Simulation summary

crystal & case & method & remark & result \\
\hline
gaseous SeO2Cl & name: chlorodioxoselenium & ωB97M-V//ωB97X-D3(BJ) & spin-contaminated & energy change of the cation on relaxation from the neutral geometry (with rearrangement) -1.72 eV \\
gaseous TiF3 & name: titanium trifluoride & ωB97M-V//ωB97X-D3(BJ) & - & ΔE for cation relaxation from the neutral equilibrium structure -0.43 eV; anion relaxation energy (E$_{relaxed}$ − E$_{neutral}$ geometry) -0.09 eV \\
gaseous AlCl2(OSiMe3) & name: dichloro(trimethylsiloxo)aluminium & ωB97M-V//ωB97X-D3(BJ) & - & ΔE for cation relaxation from the neutral equilibrium structure -1.00 eV \\
gaseous EtCOMe & name: 2-butanone & ωB97M-V//ωB97X-D3(BJ) & - & ΔE for cation relaxation from the neutral equilibrium structure -0.11 eV \\
gaseous Se(NCO)2 & name: bis(isocyanato)selenium & ωB97M-V//ωB97X-D3(BJ) & - & ΔE for cation relaxation from the neutral equilibrium structure -0.47 eV; anion relaxation energy (E$_{relaxed}$ − E$_{neutral}$ geometry) -2.09 eV \\
gaseous Ag(PH3) & name: (phosphine)silver & ωB97M-V//ωB97X-D3(BJ) & - & ΔE for cation relaxation from the neutral equilibrium structure -0.10 eV; adiabatic minus vertical energy of the anion (relaxed anion is a loose complex of fragments) -0.61 eV \\
gaseous Al(hfac) & name: (hexafluoroacetylacetonato)aluminium & ωB97M-V//ωB97X-D3(BJ) & - & ΔE for cation relaxation from the neutral equilibrium structure -0.59 eV; anion relaxation energy (E$_{relaxed}$ − E$_{neutral}$ geometry) -0.50 eV \\
gaseous In(O2CH)3 & name: tris(formato)indium & ωB97M-V//ωB97X-D3(BJ) & - & energy change of the cation on relaxation from the neutral geometry (with rearrangement) -1.11 eV \\
gaseous CrO & name: chromium monoxide & ωB97M-V//ωB97X-D3(BJ) & - & ΔE for cation relaxation from the neutral equilibrium structure -0.03 eV \\
gaseous CHF2Cl & name: chlorodifluoromethane & ωB97M-V//ωB97X-D3(BJ) & - & ΔE for cation relaxation from the neutral equilibrium structure -0.56 eV \\
gaseous GeMe3(acac) & name: (acetylacetonato)trimethylgermane & ωB97M-V//ωB97X-D3(BJ) & - & E⁺(R$_{cation}$) − E⁺(R$_{neutral}$) for a cation made of weakly interacting fragments -0.87 eV \\
gaseous HfBr & name: hafnium monobromide & ωB97M-V//ωB97X-D3(BJ) & spin-contaminated & ΔE for cation relaxation from the neutral equilibrium structure -0.14 eV \\
gaseous AlMe2(dmae) & name: (2-dimethylaminoethoxo)dimethylaluminium & ωB97M-V//ωB97X-D3(BJ) & - & ΔE for cation relaxation from the neutral equilibrium structure -0.59 eV \\
gaseous Al(OH)2 & name: dihydroxoaluminium & ωB97M-V//ωB97X-D3(BJ) & a structure keeps a stray imaginary mode & ΔE for cation relaxation from the neutral equilibrium structure -0.90 eV \\
gaseous GeF4(NMe3) & name: tetrafluoro(trimethylamine)germanium & ωB97M-V//ωB97X-D3(BJ) & - & E⁺(R$_{cation}$) − E⁺(R$_{neutral}$) for a cation made of weakly interacting fragments -2.76 eV \\
gaseous AlF2Cl & name: chlorodifluoroaluminium & ωB97M-V//ωB97X-D3(BJ) & - & ΔE for cation relaxation from the neutral equilibrium structure -0.61 eV; anion relaxation energy (E$_{relaxed}$ − E$_{neutral}$ geometry) -0.86 eV \\